At the r2SCAN + Landauer transport level, Ti at the Σ11 (113)[1-10] STGB in fcc Cu (solute in place of Cu, solute density per area 3.14 nm⁻²) (remark: this method missed its lab check on pure metals' clean boundaries; may not be converged) shows a RA_doped − RA_clean of 0.612 fΩ m², a resistance–area product (RA) of 0.677 fΩ m², an average reflection probability R of 43.4 % and a Landauer conductance per unit cross-sectional area of 0.6413 ×10¹⁵ S/m².

According to PBEsol + Landauer transport, the bcc-Mo Σ5 (001) twist grain boundary containing Si (solute in place of Mo, solute density per area 2.01 nm⁻²) (remark: the same calculation in r2SCAN missed its lab check on pure metals' clean boundaries; may not be converged) has a RA_doped − RA_clean of -0.040 fΩ m², a resistance–area product (RA) of 1.03 fΩ m², an average reflection probability R of 56.8 % and a Landauer conductance per unit cross-sectional area of 0.5503 ×10¹⁵ S/m².

According to PBEsol + Landauer transport, H_i at the Σ3 (112)[1-10] STGB in CsCl-type NiAl (2.49 at/nm² of solute) (remark: the same calculation in r2SCAN missed its lab check on pure metals' clean boundaries) has a RA_doped − RA_clean of 0.024 fΩ m², a resistance–area product (RA) of 0.304 fΩ m², an average reflection probability R of 24.2 % and a Landauer conductance per unit cross-sectional area of 0.7956 ×10¹⁵ S/m².

At the LAK + Landauer transport level, interstitial O at the asymmetric 53° grain boundary (12 -10 -2 3)/(-4 -6 10 13) in hcp Ru (site ranked 12 of 161 from the most stable by a learned potential, 0.77 solute atoms per nm²) (remark: the same calculation in r2SCAN missed its lab check on pure metals' clean boundaries; it moved off that site as it relaxed) shows a RA_doped − RA_clean of 0.017 fΩ m², a resistance–area product (RA) of 0.812 fΩ m², a mean electron reflection probability, (12 -10 -2 3)-grain side of 52.8 %, a mean electron reflection probability, (-4 -6 10 13)-grain side of 59.9 % and a Landauer conductance per unit cross-sectional area of 0.6934 ×10¹⁵ S/m².